According to r2SCAN+U+rVV10, titanium vanadium molybdenum oxide (TiVMo2O6) in R3 has a D_calc of 5.74 g/cm3.